the gas-phase ion-pair formation e⁻ + BiCl2 → BiCl⁺ + Cl⁻ + e⁻ by r2SCAN-D4//ωB97X-D3(BJ) (remark: not checked against measurements) -> thermochemical onset at 0 K 7.50 eV
dissociative attachment process e + SiHFClBr → H⁻ + SiFClBr in the gas phase by PBE0-D3(BJ)//ωB97X-D3(BJ) (remark: not checked against measurements) -> thermochemical onset at 0 K 3.15 eV
F atom elimination from WF2Cl3 upon gas-phase electron capture to leave the WFCl3⁻ anion by r2SCAN-D4//ωB97X-D3(BJ) (remark: not checked against measurements) -> thermochemical onset at 0 K 2.72 eV
electron-induced ion-pair dissociation of gaseous AlF3(CO) into CO⁺ and AlF3⁻ by CCSD(T)//ωB97X-D3(BJ) (remark: not checked against measurements) -> thermochemical onset at 0 K 13.66 eV
the gas-phase dissociative electron attachment e⁻ + CH2FCl → CH2Cl⁻ + F by ωB97M-V//ωB97X-D3(BJ) (remark: not checked against measurements) -> thermochemical onset at 0 K 4.03 eV
the gas-phase dissociative electron attachment e⁻ + SnBr3I → SnBr2I + Br⁻ by CCSD(T)//ωB97X-D3(BJ) (remark: not checked against measurements) -> thermochemical onset at 0 K -0.33 eV
gas-phase ion-pair formation e⁻ + mmp → Me2CO⁺ + CH2OMe⁻ (rearranged) + e⁻, parent molecule: 1-methoxy-2-methyl-2-propoxyl radical by ωB97M-V//ωB97X-D3(BJ) (remark: not checked against measurements) -> thermochemical onset at 0 K 7.74 eV
gas-phase dissociative electron attachment e⁻ + PbMe → Pb⁻ + CH3 by PBE0-D3(BJ)//ωB97X-D3(BJ) (remark: not checked against measurements) -> thermochemical onset at 0 K 1.04 eV
gas-phase dissociative electron attachment e⁻ + SbMe → Sb⁻ + CH3 by r2SCAN-D4//ωB97X-D3(BJ) (remark: not checked against measurements) -> thermochemical onset at 0 K 0.91 eV
gas-phase dissociative ionization e⁻ + As(OEt) → As⁺ + OEt + 2 e⁻ by PBE0-D3(BJ)//ωB97X-D3(BJ) (remark: not checked against measurements; an atom's spin-orbit lowering may be too small; a structure keeps a stray imaginary mode) -> thermochemical onset at 0 K 12.44 eV
gas-phase dissociative ionization e⁻ + SiMe3F → SiMe2F⁺ + CH3 + 2 e⁻ by PBE0-D3(BJ)//ωB97X-D3(BJ) (remark: not checked against measurements) -> thermochemical onset at 0 K 10.70 eV
the gas-phase dissociative electron attachment e⁻ + Ru(dmpd) → Ru⁻ + dmpd, dmpd: 2,4-dimethylpentadienyl by CCSD(T)//ωB97X-D3(BJ) (remark: not checked against measurements; some of this molecule's thresholds have a large triples correction; an atom's spin-orbit lowering may be too small) -> thermochemical onset at 0 K 2.22 eV
the gas-phase dissociative electron attachment e⁻ + GeCl2Br → GeClBr + Cl⁻ by ωB97M-V//ωB97X-D3(BJ) (remark: not checked against measurements) -> thermochemical onset at 0 K -1.64 eV
gas-phase ion-pair formation e⁻ + Ta(NtBu)Cl → TaCl⁻ + NtBu⁺ (rearranged) + e⁻ by PBE0-D3(BJ)//ωB97X-D3(BJ) (remark: not checked against measurements; includes a large, rough spin-orbit shift) -> thermochemical onset at 0 K 10.67 eV
the gas-phase dissociative electron attachment e⁻ + ZnEt(OtBu) → Zn(OtBu)⁻ + C2H5 by B2GP-PLYP-D3(BJ)//ωB97X-D3(BJ) (remark: not checked against measurements) -> thermochemical onset at 0 K 1.27 eV
dissociative electron ionisation of an isolated AsO2Br molecule giving neutral AsO2, Br⁺ and 2 outgoing electrons by r2SCAN-D4//ωB97X-D3(BJ) (remark: not checked against measurements) -> thermochemical onset at 0 K 13.92 eV
gas-phase ion-pair formation e⁻ + SiCl2(SMe2) → SiCl(SMe2)⁺ + Cl⁻ + e⁻ by CCSD(T)//ωB97X-D3(BJ) (remark: not checked against measurements) -> thermochemical onset at 0 K 6.91 eV
the gas-phase dissociative electron attachment e⁻ + PH2(OEt) → PH2 + OEt⁻ by PBE0-D3(BJ)//ωB97X-D3(BJ) (remark: not checked against measurements) -> thermochemical onset at 0 K 1.70 eV
dissociative attachment process e + NbI2 → I⁻ + NbI in the gas phase by B2GP-PLYP-D3(BJ)//ωB97X-D3(BJ) (remark: not checked against measurements) -> thermochemical onset at 0 K 0.74 eV
dissociative attachment process e + TeF6 → F⁻ + TeF5 in the gas phase by PBE0-D3(BJ)//ωB97X-D3(BJ) (remark: not checked against measurements) -> thermochemical onset at 0 K 0.80 eV
electron-induced ion-pair dissociation of gaseous MoH(CO) into CO⁺ and MoH⁻ by B2GP-PLYP-D3(BJ)//ωB97X-D3(BJ) (remark: not checked against measurements; a ground state's spin is unsure; spin-contaminated) -> thermochemical onset at 0 K 14.54 eV
the gas-phase ion-pair formation e⁻ + HNCO → NCO⁻ + H⁺ + e⁻, parent molecule: isocyanic acid by r2SCAN-D4//ωB97X-D3(BJ) (remark: not checked against measurements) -> thermochemical onset at 0 K 14.87 eV
dissociative electron capture by B(CO) in the gas phase to form B⁻ and CO by B2GP-PLYP-D3(BJ)//ωB97X-D3(BJ) (remark: not checked against measurements) -> thermochemical onset at 0 K 0.78 eV
the gas-phase ion-pair formation e⁻ + BF2(NH2) → BF(NH2)⁺ + F⁻ + e⁻ by B2GP-PLYP-D3(BJ)//ωB97X-D3(BJ) (remark: not checked against measurements) -> thermochemical onset at 0 K 11.07 eV